Computed values

Calculations on an O atom (bonded to 3 In and 1 Ga; 3.14 Å from the defect) at interstitial H (charge -1; as H on metal; nearest metals Zn at 1.8 Å, Zn at 2.0 Å, Ga at 2.0 Å, Ga at 2.8 Å and Zn at 3.1 Å) in a-InGaZnO4 obtained at a quenching rate of 3 K ps⁻¹ with r²SCAN (remark: such values missed their lab check; a learned potential made the glass; usually not the lowest form at this charge) yield a NQCC C_Q for ¹⁷O of -2.34 MHz and an asymmetry parameter of the nuclear quadrupole interaction of 0.60.